Calculated properties

At the r2SCAN level, Y6CoInSi (space group Immm) shows a largest atomic magnetic moment of 0.92 μB, a saturation magnetic polarisation Js of 0.00 T, a magnitude of the spin polarization at the Fermi level of 0.0 % and an energy gain of the FM state over the most stable alternative spin configuration of -8 meV per magnetic atom.
At the r2SCAN level, GdCoGe3 (space group No. 107) shows a largest atomic magnetic moment of 7.06 μB, a saturation magnetic polarisation Js of 0.00 T, a magnitude of the spin polarization at the Fermi level of 0.0 % and an energy gain of the FM state over the most stable alternative spin configuration of -6 meV per magnetic atom.
At the r2SCAN level, Cs2NiO2 (space group No. 166) (remark: the magnetic order is undecided) shows a largest atomic magnetic moment of 1.26 μB, a saturation magnetic polarisation Js of 0.15 T and an energy gain of the FM state over the most stable alternative spin configuration of 0.0 meV per magnetic atom.
At the r2SCAN level, ScCoIn2 (space group Cmcm) shows a largest atomic magnetic moment of 1.29 μB, a saturation magnetic polarisation Js of 0.00 T, a magnitude of the spin polarization at the Fermi level of 0.0 % and an energy gain of the FM state over the most stable alternative spin configuration of -27 meV per magnetic atom.